{"compound": "In-Ga-Zn oxide (amorphous, 3:1:2 metal atomic ratio)", "system": "O atom (neighbours Zn at 1.92 Å (which has 5 O), In at 2.07 Å (5 O), In at 2.10 Å (6 O)), sample 1, generated by quenching, no defect introduced, smeared by 1 eV, energy axis anchored to the peak position measured for ZnO", "method": "LAK with a full core hole on r²SCAN geometries", "remark": "such values missed their lab check; a learned potential made the glass", "leading-edge position of the O K-edge XAS at σ_abs = 0.25 Mb [eV]": 531.29, "O K-edge absorption centroid position in the 528–548 eV window [eV]": 538.58, "X-ray absorption peak energy Ep (O K edge, 1st of 4 peaks) [eV]": 532.9, "O K-edge absorption peak energy (2nd of 4 peaks) [eV]": 534.9, "energy of the 3rd of 4 absorption maxima at the oxygen K edge [eV]": 542.5, "4th peak energy in O K-XANES (of 4 peaks) [eV]": 545.1}
{"compound": "a-InGaZnO₄ obtained at a quenching rate of 3 K ps⁻¹", "system": "O atom (of a hydroxyl; neighbours In at 2.11 Å (which has 6 O), In at 2.14 Å (6 O); H at 0.980 Å; 0.98 Å from the defect) at interstitial H (charge +1; as a hydroxyl; nearest metals In at 2.6 Å, Zn at 2.6 Å, In at 2.6 Å, Ga at 2.7 Å and Zn at 2.9 Å), spectral broadening 1 eV, measured ZnO peak used as the energy calibration standard", "method": "r²SCAN with half a core hole", "remark": "such values missed their lab check; a learned potential made the glass; includes a lasting rearrangement of the glass", "leading-edge position of the O K-edge XAS at σ_abs = 0.25 Mb [eV]": 533.18, "O K-edge absorption centroid position in the 528–548 eV window [eV]": 539.89, "O K-edge absorption peak energy (single peak) [eV]": 539.6}
{"compound": "In-Ga-Zn oxide (amorphous, 3:1:1 metal atomic ratio)", "system": "O atom (neighbours Ga at 1.88 Å (which has 4 O), In at 2.17 Å (6 O), In at 2.24 Å (6 O), In at 2.38 Å (5 O)), sample 1, generated by quenching, no defect introduced, smeared by 1 eV, energy axis anchored to the peak position measured for ZnO", "method": "r²SCAN with half a core hole", "remark": "such values missed their lab check; a learned potential made the glass", "leading-edge position of the O K-edge XAS at σ_abs = 0.25 Mb [eV]": 532.18, "O K-edge absorption centroid position in the 528–548 eV window [eV]": 538.37, "X-ray absorption peak energy Ep (O K edge, 1st of 2 peaks) [eV]": 534.2, "O K-edge absorption peak energy (2nd of 2 peaks) [eV]": 539.7}
{"compound": "In-Ga-Zn oxide (amorphous, 10:1:1 metal atomic ratio)", "system": "O atom (neighbours In at 2.10 Å (which has 5 O), In at 2.18 Å (5 O), In at 2.18 Å (5 O), In at 2.52 Å (6 O)), sample 3, generated by quenching, no defect introduced, smeared by 1 eV, energy axis anchored to the peak position measured for ZnO", "method": "r²SCAN with half a core hole", "remark": "such values missed their lab check; a learned potential made the glass", "leading-edge position of the O K-edge XAS at σ_abs = 0.25 Mb [eV]": 531.37, "O K-edge absorption centroid position in the 528–548 eV window [eV]": 538.40, "X-ray absorption peak energy Ep (O K edge, 1st of 3 peaks) [eV]": 533.3, "O K-edge absorption peak energy (2nd of 3 peaks) [eV]": 535.8, "energy of the 3rd of 3 absorption maxima at the oxygen K edge [eV]": 537.1}
{"compound": "amorphous oxide of In and Ga in the atomic ratio 1:1", "system": "O atom (neighbours Ga at 1.88 Å (which has 5 O), Ga at 2.05 Å (5 O), In at 2.10 Å (5 O), In at 2.37 Å (6 O)), sample 3, generated by quenching, no defect introduced, smeared by 1 eV, energy axis anchored to the peak position measured for ZnO", "method": "r²SCAN with half a core hole", "remark": "such values missed their lab check; a learned potential made the glass", "leading-edge position of the O K-edge XAS at σ_abs = 0.25 Mb [eV]": 532.15, "O K-edge absorption centroid position in the 528–548 eV window [eV]": 539.25, "X-ray absorption peak energy Ep (O K edge, 1st of 3 peaks) [eV]": 534.9, "O K-edge absorption peak energy (2nd of 3 peaks) [eV]": 540.6, "energy of the 3rd of 3 absorption maxima at the oxygen K edge [eV]": 546.5}
{"compound": "In-Ga-Zn oxide (amorphous, 1:1:2 metal atomic ratio)", "system": "O atom (neighbours Ga at 1.86 Å (which has 4 O), Zn at 1.93 Å (4 O), Zn at 1.98 Å (4 O), Zn at 2.27 Å (4 O); 2.73 Å from the defect) at an O vacancy (charge 0; the missing O was bonded to 1 Ga and 2 Zn; nearest metals Ga at 1.5 Å, Zn at 1.6 Å, Zn at 1.7 Å, Zn at 3.2 Å and Ga at 3.3 Å), spectral broadening 1 eV, measured ZnO peak used as the energy calibration standard", "method": "r²SCAN with a full core hole", "remark": "such values missed their lab check; a learned potential made the glass", "leading-edge position of the O K-edge XAS at σ_abs = 0.25 Mb [eV]": 532.63, "O K-edge absorption centroid position in the 528–548 eV window [eV]": 538.51, "X-ray absorption peak energy Ep (O K edge, 1st of 2 peaks) [eV]": 534.7, "O K-edge absorption peak energy (2nd of 2 peaks) [eV]": 544.5}
{"compound": "In-Ga-Zn oxide (amorphous, 5:1:6 metal atomic ratio)", "system": "O atom (neighbours Ga at 1.86 Å (which has 4 O), Zn at 1.99 Å (4 O), Zn at 2.05 Å (4 O), Zn at 2.14 Å (4 O)), sample 3, generated by quenching, no defect introduced, smeared by 1 eV, energy axis anchored to the peak position measured for ZnO", "method": "r²SCAN with half a core hole", "remark": "such values missed their lab check; a learned potential made the glass", "leading-edge position of the O K-edge XAS at σ_abs = 0.25 Mb [eV]": 532.51, "O K-edge absorption centroid position in the 528–548 eV window [eV]": 538.64, "O K-edge absorption peak energy (single peak) [eV]": 535.5}
{"compound": "In-Ga-Zn oxide (amorphous, 2:1:1 metal atomic ratio)", "system": "O atom (neighbours Ga at 1.94 Å (which has 5 O), Zn at 2.00 Å (5 O), In at 2.10 Å (5 O)), sample 1, generated by quenching, no defect introduced, smeared by 1 eV, energy axis anchored to the peak position measured for ZnO", "method": "r²SCAN with a full core hole", "remark": "such values missed their lab check; a learned potential made the glass", "leading-edge position of the O K-edge XAS at σ_abs = 0.25 Mb [eV]": 531.88, "O K-edge absorption centroid position in the 528–548 eV window [eV]": 538.31, "X-ray absorption peak energy Ep (O K edge, 1st of 3 peaks) [eV]": 534.3, "O K-edge absorption peak energy (2nd of 3 peaks) [eV]": 538.0, "energy of the 3rd of 3 absorption maxima at the oxygen K edge [eV]": 543.2}
{"compound": "In-Ga-Zn oxide (amorphous, 4:1:1 metal atomic ratio)", "system": "O atom (neighbours In at 2.06 Å (which has 5 O), In at 2.07 Å (6 O), In at 2.12 Å (5 O), Zn at 2.48 Å (5 O)), sample 4, generated by quenching, no defect introduced, smeared by 1 eV, energy axis anchored to the peak position measured for ZnO", "method": "LAK with a full core hole on r²SCAN geometries", "remark": "such values missed their lab check; a learned potential made the glass", "leading-edge position of the O K-edge XAS at σ_abs = 0.25 Mb [eV]": 531.33, "O K-edge absorption centroid position in the 528–548 eV window [eV]": 538.24, "X-ray absorption peak energy Ep (O K edge, 1st of 3 peaks) [eV]": 532.9, "O K-edge absorption peak energy (2nd of 3 peaks) [eV]": 537.9, "energy of the 3rd of 3 absorption maxima at the oxygen K edge [eV]": 540.2}
{"compound": "In-Ga-Zn oxide (amorphous, 1:3:2 metal atomic ratio)", "system": "O atom (neighbours Ga at 1.86 Å (which has 4 O), Ga at 1.88 Å (4 O), Ga at 1.89 Å (4 O)), sample 4, generated by quenching, no defect introduced, smeared by 1 eV, energy axis anchored to the peak position measured for ZnO", "method": "r²SCAN with a full core hole", "remark": "such values missed their lab check; a learned potential made the glass", "leading-edge position of the O K-edge XAS at σ_abs = 0.25 Mb [eV]": 533.34, "O K-edge absorption centroid position in the 528–548 eV window [eV]": 538.76, "X-ray absorption peak energy Ep (O K edge, 1st of 2 peaks) [eV]": 535.4, "O K-edge absorption peak energy (2nd of 2 peaks) [eV]": 537.8}
{"compound": "amorphous In₂O₃ (a-In₂O₃)", "system": "O atom (neighbours In at 2.11 Å (which has 5 O), In at 2.11 Å (5 O), In at 2.15 Å (5 O), In at 2.30 Å (5 O)), sample 3, generated by quenching, no defect introduced, smeared by 1 eV, energy axis anchored to the peak position measured for ZnO", "method": "r²SCAN with half a core hole", "remark": "such values missed their lab check; a learned potential made the glass", "leading-edge position of the O K-edge XAS at σ_abs = 0.25 Mb [eV]": 531.81, "O K-edge absorption centroid position in the 528–548 eV window [eV]": 538.49, "X-ray absorption peak energy Ep (O K edge, 1st of 3 peaks) [eV]": 533.8, "O K-edge absorption peak energy (2nd of 3 peaks) [eV]": 539.2, "energy of the 3rd of 3 absorption maxima at the oxygen K edge [eV]": 544.6}
{"compound": "In-Ga-Zn oxide (amorphous, 2:1:2 metal atomic ratio)", "system": "O atom (neighbours Zn at 1.97 Å (which has 4 O), In at 2.13 Å (6 O), Zn at 2.13 Å (4 O), In at 2.15 Å (5 O); 2.89 Å from the defect) at an O vacancy (charge +2; the missing O was bonded to 2 Ga and 1 Zn; nearest metals Zn at 2.1 Å, Ga at 2.3 Å, Ga at 2.8 Å, Zn at 3.1 Å and In at 3.1 Å), spectral broadening 1 eV, measured ZnO peak used as the energy calibration standard", "method": "r²SCAN with a full core hole", "remark": "such values missed their lab check; a learned potential made the glass", "leading-edge position of the O K-edge XAS at σ_abs = 0.25 Mb [eV]": 531.69, "O K-edge absorption centroid position in the 528–548 eV window [eV]": 538.44, "X-ray absorption peak energy Ep (O K edge, 1st of 2 peaks) [eV]": 534.1, "O K-edge absorption peak energy (2nd of 2 peaks) [eV]": 538.1}
{"compound": "In-Ga-Zn oxide (amorphous, 1:3:6 metal atomic ratio)", "system": "O atom (neighbours Ga at 1.83 Å (which has 4 O), Zn at 1.94 Å (4 O), In at 2.18 Å (5 O)), sample 3, generated by quenching, no defect introduced, smeared by 1 eV, energy axis anchored to the peak position measured for ZnO", "method": "r²SCAN with half a core hole", "remark": "such values missed their lab check; a learned potential made the glass", "leading-edge position of the O K-edge XAS at σ_abs = 0.25 Mb [eV]": 532.01, "O K-edge absorption centroid position in the 528–548 eV window [eV]": 538.47, "X-ray absorption peak energy Ep (O K edge, 1st of 2 peaks) [eV]": 535.2, "O K-edge absorption peak energy (2nd of 2 peaks) [eV]": 537.4}
{"compound": "amorphous oxide of In and Zn in the atomic ratio 1:1", "system": "O atom (neighbours Zn at 2.06 Å (which has 4 O), Zn at 2.07 Å (5 O), In at 2.07 Å (5 O), In at 2.19 Å (5 O); 2.52 Å from the defect) at an O vacancy (charge +2; the missing O was bonded to 3 In and 1 Zn; nearest metals Zn at 2.1 Å, In at 2.4 Å, In at 2.6 Å, In at 2.7 Å and Zn at 2.8 Å), spectral broadening 1 eV, measured ZnO peak used as the energy calibration standard", "method": "LAK with a full core hole on r²SCAN geometries", "remark": "such values missed their lab check; a learned potential made the glass", "leading-edge position of the O K-edge XAS at σ_abs = 0.25 Mb [eV]": 531.56, "O K-edge absorption centroid position in the 528–548 eV window [eV]": 538.45, "X-ray absorption peak energy Ep (O K edge, 1st of 4 peaks) [eV]": 534.6, "O K-edge absorption peak energy (2nd of 4 peaks) [eV]": 538.5, "energy of the 3rd of 4 absorption maxima at the oxygen K edge [eV]": 542.6, "4th peak energy in O K-XANES (of 4 peaks) [eV]": 546.3}
{"compound": "In-Ga-Zn oxide (amorphous, 1:1:4 metal atomic ratio)", "system": "O atom (neighbours Zn at 1.92 Å (which has 4 O), Ga at 1.96 Å (5 O), Zn at 1.96 Å (5 O), Zn at 2.24 Å (5 O)), sample 1, generated by quenching, no defect introduced, smeared by 1 eV, energy axis anchored to the peak position measured for ZnO", "method": "r²SCAN with half a core hole", "remark": "such values missed their lab check; a learned potential made the glass", "leading-edge position of the O K-edge XAS at σ_abs = 0.25 Mb [eV]": 531.87, "O K-edge absorption centroid position in the 528–548 eV window [eV]": 539.34, "X-ray absorption peak energy Ep (O K edge, 1st of 3 peaks) [eV]": 533.8, "O K-edge absorption peak energy (2nd of 3 peaks) [eV]": 542.8, "energy of the 3rd of 3 absorption maxima at the oxygen K edge [eV]": 546.9}
{"compound": "amorphous In-Ga-Zn oxide (In:Ga:Zn = 1:2:1)", "system": "O atom (neighbours Ga at 1.85 Å (which has 4 O), Ga at 1.85 Å (4 O), Ga at 2.04 Å (6 O); 2.68 Å from the defect) at an O vacancy (charge +2; the missing O was bonded to 2 In and 1 Ga; nearest metals In at 2.4 Å, Ga at 2.6 Å, Ga at 2.8 Å, In at 3.0 Å and Ga at 3.2 Å), 1 eV broadening, energy scale calibrated to ZnO's measured peak", "method": "LAK with a full core hole on r²SCAN geometries", "remark": "such values missed their lab check; a learned potential made the glass", "leading-edge position of the O K-edge XAS at σ_abs = 0.25 Mb [eV]": 532.43, "O K-edge absorption centroid position in the 528–548 eV window [eV]": 538.72, "X-ray absorption peak energy Ep (O K edge, 1st of 3 peaks) [eV]": 535.4, "O K-edge absorption peak energy (2nd of 3 peaks) [eV]": 538.0, "energy of the 3rd of 3 absorption maxima at the oxygen K edge [eV]": 543.1}
{"compound": "In-Ga-Zn oxide (amorphous, 4:2:3 metal atomic ratio)", "system": "O atom (neighbours In at 2.07 Å (which has 5 O), In at 2.13 Å (5 O), In at 2.16 Å (6 O)), defect-free melt-quenched model 3, after rearrangement to a lower-energy configuration, 1 eV broadening, energies calibrated against the measured peak of ZnO", "method": "r²SCAN with half a core hole", "remark": "such values missed their lab check; a learned potential made the glass", "leading-edge position of the O K-edge XAS at σ_abs = 0.25 Mb [eV]": 530.95, "O K-edge absorption centroid position in the 528–548 eV window [eV]": 538.25, "X-ray absorption peak energy Ep (O K edge, 1st of 3 peaks) [eV]": 533.0, "O K-edge absorption peak energy (2nd of 3 peaks) [eV]": 540.6, "energy of the 3rd of 3 absorption maxima at the oxygen K edge [eV]": 546.1}
{"compound": "amorphous Ga₂O₃ (a-Ga₂O₃)", "system": "O atom (neighbours Ga at 1.84 Å (which has 5 O), Ga at 1.93 Å (6 O), Ga at 2.12 Å (5 O), Ga at 2.15 Å (5 O)), sample 1, generated by quenching, no defect introduced, smeared by 1 eV, energy axis anchored to the peak position measured for ZnO", "method": "r²SCAN with half a core hole", "remark": "such values missed their lab check; a learned potential made the glass", "leading-edge position of the O K-edge XAS at σ_abs = 0.25 Mb [eV]": 533.07, "O K-edge absorption centroid position in the 528–548 eV window [eV]": 539.46, "X-ray absorption peak energy Ep (O K edge, 1st of 3 peaks) [eV]": 536.2, "O K-edge absorption peak energy (2nd of 3 peaks) [eV]": 538.8, "energy of the 3rd of 3 absorption maxima at the oxygen K edge [eV]": 540.4}
{"compound": "amorphous oxide of In and Ga in the atomic ratio 3:1", "system": "O atom (neighbours Ga at 1.86 Å (which has 4 O), Ga at 1.88 Å (4 O), In at 2.43 Å (6 O)), sample 2, generated by quenching, no defect introduced, smeared by 1 eV, energy axis anchored to the peak position measured for ZnO", "method": "r²SCAN with a full core hole", "remark": "such values missed their lab check; a learned potential made the glass", "leading-edge position of the O K-edge XAS at σ_abs = 0.25 Mb [eV]": 531.88, "O K-edge absorption centroid position in the 528–548 eV window [eV]": 538.30, "X-ray absorption peak energy Ep (O K edge, 1st of 2 peaks) [eV]": 534.2, "O K-edge absorption peak energy (2nd of 2 peaks) [eV]": 539.1}
{"compound": "amorphous oxide of In and Zn in the atomic ratio 1:3", "system": "O atom (neighbours Zn at 1.95 Å (which has 3 O), Zn at 1.98 Å (4 O), In at 2.09 Å (5 O), In at 2.13 Å (6 O); 2.78 Å from the defect) at an O vacancy (charge 0; the missing O was bonded to 2 In and 2 Zn; nearest metals Zn at 1.6 Å, In at 2.0 Å, Zn at 2.2 Å, In at 2.6 Å and Zn at 2.7 Å), spectral broadening 1 eV, measured ZnO peak used as the energy calibration standard", "method": "LAK with a full core hole on r²SCAN geometries", "remark": "such values missed their lab check; a learned potential made the glass; it may ionize in a larger cell", "leading-edge position of the O K-edge XAS at σ_abs = 0.25 Mb [eV]": 531.71, "O K-edge absorption centroid position in the 528–548 eV window [eV]": 538.75, "X-ray absorption peak energy Ep (O K edge, 1st of 2 peaks) [eV]": 535.4, "O K-edge absorption peak energy (2nd of 2 peaks) [eV]": 537.9}